First-principles data

| Formula | Symmetry | System | Functional | Lowest Γ-point phonon frequency excluding acoustic modes (imaginary reported as negative) [cm^-1] |
|---|---|---|---|---|
| ordered In0.25Ga0.75P0.75Sb0.25 | Pm, monoclinic | - | PET-OMat-S (machine-learned potential) | 43.30 |
| Sr2IrPtIn4 | Amm2 | on the lattice of Sr2CoIrIn4 | r²SCAN | 71.06 |
| MgAs4O8 | P-1 | - | MACE-MPA-0 (machine-learned potential) | -93.79 |
| VPd2Ni | P4/mmm, tetragonal | - | SevenNet-l3i5 (machine-learned potential) | 76.87 |
| MnPd2Pt | P4/mmm, tetragonal | - | r²SCAN | 127.7 |
| AuAlS2 | C2/c, monoclinic | -1.5% biaxial strain in the (001) plane | GGA-PBEsol | 54.08 |
| TaCuAg | P4/nmm | - | PET-OMat-S (machine-learned potential) | 48.12 |
| CdInAsS | R3m, rhombohedral | - | LDA | 41.61 |